compound	space group	theory	result
1T-NbS2	P-3m1	mTASK	N(E) within ~0.2 eV of E$_F$ 0.523 states/eV per atom; average electron speed at the Fermi level 5.060 10⁵ m/s
Fe$_2$PtAl$_3$	P4/mmm	SOGGA	N(E) within ~0.2 eV of E$_F$ 0.726 states/eV per atom; spin polarisation near the Fermi level -44.28 %; max. atomic spin moment m$_s$ 0.299 Bohr magnetons